Calculated properties

When a film of LaZn on germanium (100) is calculated with DFT (r2SCAN), the interface energy is -1.39 J m-2. We ran DFT (r2SCAN) on a film of ditantalum silicide on α-Ga₂O₃ (0001) and found that its interface energy is -1.20 J m-2. We ran DFT (r2SCAN) on a film of dicopper antimonide on zinc oxide (101̄0) and found that its interface energy is 1.07 J m-2. We ran DFT (r2SCAN) on a film of Ni₅Ga₃ on germanium (100) and found that its interface energy is 0.96 J m-2. We ran DFT (r2SCAN) on a film of VPt₂ on InAlAs₂ (001) and found that its interface energy is 0.64 J m-2. When TaSi2 on Si(001), with segregated O is calculated with DFT (r2SCAN), the interface energy is 0.98 J m-2. When a film of yttrium dihydride on gallium nitride (0001) is calculated with DFT (r2SCAN), the interface energy is 0.96 J m-2. When a film of scandium monosilicide on silicon (100), with interfacial La is calculated with DFT (r2SCAN), the interface energy is 0.66 J m-2. When a film of lutetium diboride on 4H-SiC (0001̄) is calculated with DFT (r2SCAN), the interface energy is 1.09 J m-2. When a film of ZrNi₂Ga on silicon (110) is calculated with DFT (r2SCAN), the interface energy is -0.01 J m-2. When a film of ZrIr₂ on c-BN (110) is calculated with DFT (r2SCAN), the interface energy is 4.04 J m-2. We ran DFT (r2SCAN) on a film of nickel on c-BN (001) and found that its interface energy is 4.35 J m-2. When a film of dihafnium silicide on silicon (100), with interfacial Te is calculated with DFT (r2SCAN), the interface energy is 1.14 J m-2. We ran DFT (r2SCAN) on a film of NbPt₂ on diamond (100) and found that its interface energy is 4.75 J m-2. We ran DFT (r2SCAN) on a film of osmium dioxide on aluminum nitride (101̄0) and found that its interface energy is -0.67 J m-2. We ran DFT (r2SCAN) on a film of Lu₃Si₅ on 3C-SiC (100) and found that its interface energy is 2.22 J m-2. When VPt3 on InP(110) is calculated with DFT (r2SCAN), the interface energy is 0.14 J m-2. When a film of Zr₂Ni on aluminum nitride (0001) is calculated with DFT (r2SCAN), the interface energy is 1.53 J m-2. When Er2Pt on Si(001) is calculated with DFT (r2SCAN), the interface energy is 0.19 J m-2. We ran DFT (r2SCAN) on a film of ZrNi on gallium nitride (0001) and found that its interface energy is -0.15 J m-2. When Mo3Ga on Ge(110) is calculated with DFT (r2SCAN), the interface energy is 1.36 J m-2. We ran DFT (r2SCAN) on a film of CaPb₃ on O-terminated diamond (111) and found that its interface energy is -2.45 J m-2. We ran DFT (r2SCAN) on a film of LaPb₃ on H-terminated diamond (110) and found that its interface energy is -0.22 J m-2. When NbPd3 on Si(111) is calculated with DFT (r2SCAN), the interface energy is -0.27 J m-2. When a film of osmium on gallium nitride (0001) is calculated with DFT (r2SCAN), the interface energy is 2.89 J m-2. We ran DFT (r2SCAN) on a film of Pt₃Ga on silicon (100) and found that its interface energy is -1.03 J m-2. We ran DFT (r2SCAN) on a film of nickel monosilicide on F-terminated diamond (100) and found that its interface energy is -2.31 J m-2. When a film of AuIn₂ on c-BN (110) is calculated with DFT (r2SCAN), the interface energy is 3.50 J m-2. When a film of Hf₃Ge₂ on indium phosphide (100) is calculated with DFT (r2SCAN), the interface energy is 0.48 J m-2. When a film of magnesium diboride on InGaAs₂ (110) is calculated with DFT (r2SCAN), the interface energy is 0.95 J m-2. We ran DFT (r2SCAN) on YNi on F-terminated diamond(001) and found that its interface energy is -3.42 J m-2. When IrSi on GaN(0001) is calculated with DFT (r2SCAN), the interface energy is 1.21 J m-2.